First-principles data

[rev-vdW-DF2] Ge in place of one Ir atom in the top plane of the stepped Ir(211) surface (remark: this method missed its lab check on pure metals): substitutional formation energy E_form (Ge supplied by solid germanium, Ir removed to solid iridium) = -1.91 eV, energy of the impurity at this site relative to the same kind of site 4.6 Å deep (negative means more stable here) = -2.53 eV
[BEEF-vdW on rescaled rev-vdW-DF2 geometries] Ge_Mo defect 2.4 Å beneath the Si-terminated hexagonal MoSi₂(101̄1) surface (remark: the same calculation in rev-vdW-DF2 missed its lab check on pure metals; metastable, as a structure with a displaced host atom lies over 1 eV lower): substitutional formation energy E_form (Ge supplied by solid germanium, Mo removed to solid molybdenum) = 3.85 eV, energy of the impurity at this site relative to the same kind of site 4.6 Å deep (negative means more stable here) = -0.89 eV
[RPBE on rescaled rev-vdW-DF2 geometries] single Sb-for-Ta substitution 4.2 Å under the terminating Si plane of TaSi₂(101̄2) (remark: the same calculation in rev-vdW-DF2 missed its lab check on pure metals; metastable, as a structure with a displaced host atom lies lower): ΔE_sub (Sb from SbH₃(g) − 3/2 H₂(g), Ta to Ta(s)) = 4.15 eV
[BEEF-vdW on rescaled rev-vdW-DF2 geometries] B_Ti defect at a depth of 0.6 Å in Si/Ti-terminated C54-TiSi₂(131), axis convention a < b < c, B relaxes away from the substitutional site (remark: the same calculation in rev-vdW-DF2 missed its lab check on pure metals; metastable, as a structure with a displaced host atom lies over 1 eV lower): ΔE_sub (B from BH₃(g) − 3/2 H₂(g), Ti to Ti(s)) = 2.78 eV
[rev-vdW-DF2] C in place of one Ta atom 1.3 Å below the Al-terminated Al3Ta(110) surface, C relaxes off the site (remark: this method missed its lab check on pure metals): substitution energy of C for Ta (C referenced to gas-phase CH₄ minus 2 H₂, Ta to solid Ta) = 4.19 eV, energy of the impurity at this site relative to the same kind of site 4.0 Å deep (negative means more stable here) = -0.10 eV
[rev-vdW-DF2] single Al_Si defect in the first atomic layer of Ni/Si-terminated NiSi(111), unit cell with b < a < c (remark: this method missed its lab check on pure metals): substitutional formation energy E_form (Al supplied by solid aluminum, Si removed to solid silicon) = -0.16 eV, energy of the impurity at this site relative to the same kind of site 4.9 Å deep (negative means more stable here) = -0.06 eV
[BEEF-vdW on rescaled rev-vdW-DF2 geometries] substitutional Ni atom in the top layer of Al(111) (remark: the same calculation in rev-vdW-DF2 missed its lab check on pure metals): substitutional incorporation energy of Ni from its ferromagnetic elemental solid, with the displaced Al placed in solid Al = -0.66 eV, energy of the impurity at this site relative to the same kind of site 4.7 Å deep (negative means more stable here) = 0.14 eV
[RPBE on rescaled rev-vdW-DF2 geometries] P-doped Rh(110) (one substitutional dopant, site 5.2 Å below the surface) (remark: the same calculation in rev-vdW-DF2 missed its lab check on pure metals): ΔE_sub (P from PH₃(g) − 3/2 H₂(g), Rh to Rh(s)) = -0.12 eV